DFT results

Compound & Symmetry & System & expt. & Functional & Remark & Result \\
\hline
intermetallic Sc$_{2}$AgGa & Fm$\bar{3}$m & neutral antisite Ag on the Sc sublattice, 32 atoms per supercell, pure elements as reference & - & DFT-PBEsol & - & defect formation enthalpy ΔH$_{f}$ 0.98 eV \\
SrMn2F6 & P-31m & - & - & DFT-PBEsol & - & V/N 15.0 A^3/atom \\
ScRuGa & P-62m & neutral Sc-on-Ru antisite, 27-atom cell, from the pure elements & - & DFT-PBEsol & - & defect formation enthalpy ΔH$_{f}$ 0.80 eV \\
calcium platinum phosphide (CaPtP) & P$\bar{3}$m1 & neutral Ca vacancy, 54 atoms per supercell, pure elements as reference & - & DFT (r2SCAN) & doubtful & defect formation enthalpy ΔH$_{f}$ 4.11 eV \\
silver cadmium gallium oxide (AgCd$_{2}$GaO$_{4}$) & I$\bar{4}$2m & - & - & DFT (LDA) & - & electronic DOS in a window of about ±0.2 eV centered on the Fermi energy 0.263 states/eV per atom \\
intermetallic ZrIr$_{2}$Zn & Fm$\bar{3}$m & - & - & N12 & - & electronic DOS in a window of about ±0.4 eV centered on the Fermi energy 0.225 states/eV per atom \\
intermetallic Pd$_{8}$Ag & - & (100) film, film thickness ~8 Å, {110}-oriented with respect to the parent cubic axes, Pt in place of the outermost Pd & - & DFT-PBEsol & - & mean nearest-neighbour (NN) spacing 2.672 Å; thickness d from the bottommost to the topmost atom 6.707 Å; substituent–host nearest-neighbor distance in the film 2.664 Å \\
Cd$_{3}$O$_{2}$Cl$_{2}$ & P2$_{1}$/c & - & - & hybrid DFT (HSE06) & - & calculated E$_{g}$ (direct) 2.796 eV \\
yttrium gold silicide (YAuSi) & P$\bar{6}$m2 & - & - & MS1 & - & electronic DOS in a window of about ±0.4 eV centered on the Fermi energy 0.506 states/eV per atom \\
AgF$_{3}$ (silver trifluoride) & Im$\bar{3}$ & substitutional O impurity at the F site, 1 out of 24 & - & TM & - & electronic DOS in a window of about ±0.4 eV centered on the Fermi energy 0.372 states/eV per atom \\
Co7Pd2Ni5 & P3m1 & - & - & DFT (r2SCAN) & - & electronic DOS in a window of about ±0.4 eV centered on the Fermi energy 1.005 states/eV per atom; spin polarization around the Fermi energy -70.78 %; maximum local spin moment 1.918 Bohr magnetons \\
BeO (beryllium oxide) & F$\bar{4}$3m & (110)-oriented surface, 8.1 Å slab & BeO (P63mc): electron affinity = 1.5 eV & DFT (r2SCAN) & - & electron affinity (EA) 1.05 eV \\
intermetallic NiCu$_{2}$Zn$_{3}$ & P4/mmm & (110)-oriented surface, 7.6 Å slab & - & DFT-PBEsol & - & E$_{vac}$ − E$_{F}$ 4.51 eV \\
CaAgAsO$_{4}$ & I$\bar{4}$ & (100)-oriented surface, 13.9 Å slab & - & vdW-DF2 & - & electron affinity (EA) 4.27 eV \\
CaLa4Te5 & I4/m & I substituting for Te (next to 1 Ca and 5 La), 1 in 15 & - & DFT (LDA) & doubtful: it includes the strain energy of another functional's geometry & substitutional energy 0.55 eV \\
fcc silver & - & (311)-oriented surface, 12.2 Å slab & - & mBEEF & - & electronic DOS in a window of about ±0.2 eV centered on the Fermi energy 0.247 states/eV per atom \\
lanthanum yttrium gallium nitride (LaY$_{2}$Ga$_{3}$N$_{6}$) & C2 & - & - & DFT-PBEsol & - & formation energy from the elements -1.06 eV atom⁻¹ \\
Ga$_{2}$AlP$_{2}$Sb & Imm2 & (100)-oriented surface, 8.0 Å slab & - & MVS & - & electron affinity (EA) 4.10 eV \\
intermetallic Ru$_{3}$Rh$_{2}$CoAl$_{6}$ & Immm & - & - & DFT (LDA) & doubtful: it includes the strain energy of another functional's geometry & formation energy from the elements -0.82 eV atom⁻¹ \\
intermetallic Fe$_{2}$Sn$_{13}$ & P$\bar{1}$ & (001)-oriented surface, 15.7 Å slab & - & DFT (r2SCAN) & - & electronic DOS in a window of about ±0.2 eV centered on the Fermi energy 0.499 states/eV per atom \\
GaGe$_{2}$Sb & I$\bar{4}$2d & (110)-oriented surface, 4.2 Å slab & - & DFT (LDA) & - & valence band maximum below the vacuum level 4.69 eV \\
rubidium silver gold hydride (Rb$_{2}$AgAuH$_{6}$) & I4/mmm & - & - & hybrid DFT (HSE06) & - & calculated E$_{g}$ (direct) 3.200 eV \\
intermetallic CrCo$_{3}$ & Pm$\bar{3}$m & - & - & MEAM (force field) & - & bulk modulus B 204 GPa \\
Ga3 S1 Se1 Te1 & Cm, no. 8 & - & - & HSE06+D3 & - & lattice constant a 16.99 Å; b-axis lattice constant 3.822 Å; cell parameter along the c axis 12.11 Å; density ρ 4.681 g/cm3; mean nearest-neighbour (NN) spacing 2.434 Å; lattice angle β of the conventional cell 126.1 ° \\
Rb2SrSnTe4 & I-42m & (001) surface, 8.0 Å film & - & DFT (r2SCAN) & - & electron affinity (EA) 4.09 eV \\
intermetallic CrCo$_{5}$ & Cm & - & - & vdW-DF2 & doubtful & electronic DOS in a window of about ±0.2 eV centered on the Fermi energy 1.267 states/eV per atom; spin polarization around the Fermi energy -6.61 %; maximum local spin moment 1.061 Bohr magnetons \\
ZrMnGe & I4/mmm & - & - & DFT (r2SCAN) & - & calculated E$_{g}$ 0.00 eV \\
Fe5Co4 & I4/mmm & (110) surface, 5.9 Å film & - & DFT (r2SCAN) & - & γ$_{surf}$ 2.61 J m⁻² \\
calcium nickel silicide (CaNiSi$_{3}$) & I4mm & - & - & HSE12s & - & electronic DOS in a window of about ±0.2 eV centered on the Fermi energy 0.245 states/eV per atom \\
Ba2Bi2O2Te3 & C2/m & - & - & DFT-PBEsol & - & V/N 29.3 A^3/atom \\
hafnium zirconium carbide (HfZr$_{5}$C$_{5}$) & P$\bar{1}$ & neutral Zr vacancy (site 1 of 3), supercell of 33 atoms & - & DFT (r2SCAN) & - & mean radial shift ⟨Δr⟩ of the defect's first neighbours (negative if inward) 0.144 Å; maximum host-atom displacement 0.148 Å \\
Ag$_{2}$SnS$_{2}$Se & Cmc2$_{1}$ & (100)-oriented surface, 12.2 Å slab & - & DFT-PBEsol & - & valence band maximum below the vacuum level 5.37 eV \\